Computed values

formula & case & method & remark & isotropic ¹²⁵Te hyperfine coupling a [MHz] & axial ¹²⁵Te hyperfine coupling b (A∥ = a + 2b) [MHz] \\
\hline
Si & Te–vacancy pair, charge -1, spin 1/2, about Cs symmetry, nucleus: Te with 3 Si at 2.62 to 2.64 Å, part of the defect, 3.32 Å from the atom with the most spin & r²SCAN on HSE06 geometries & the isotropic part lacks core polarization; in a test radical the isotropic part was over 25% off the all-electron value & -0.39 & 7.15 \\